[HSE06 ΔSCF on r2SCAN+rVV10 geometries] hydroxylated (001) surface of anatase TiO2 with 4.7 terminal OH groups per nm², surface Ti atom (bonded to 5 O, and to F of the adsorbate; 1.6 Å below the adsorbate-free surface's top heavy atom) beside reacted HF (split into F (on Ti) and H (on O)), areal coverage of 0.78 per square nanometer (remark: its lab check passed, but had no case like this; the real surface's full reconstruction is left out; its calibration, in a metal, may not carry over; other products may be lower; less sure for a transition metal in a compound): EB(Ti 2p3/2) (adsorbate-free surface E_vac = 0, calibrated to one experimental line) = 464.10 eV